Calculated properties

Within DFT (PBEsol), the (110) surface of LuNbO4 (space group I41/amd) (7.6 Å film) is found to have a ⟨dNN⟩ of 1.906 Å, a z_max − z_min of the slab's atomic positions of 7.062 Å and a shortest nearest-neighbor distance of 1.844 Å.